DFT results

At the PBEsol level, monolayer Si2SeTe in the SnS structure, Si and Se on top, Si and Te at the bottom (relaxed from a polar initial structure) (remark: not checked against measurements; another form is lower than the polar one) shows a lattice constant along the armchair axis of 4.107 Å, a lattice constant along the zigzag axis of 3.939 Å, a thickness between its outer atomic planes of 2.73 Å, a polar displacement of the metals along the armchair axis of 0.285 Å and an electrostatic potential step (vacuum above minus below) of -0.170 V.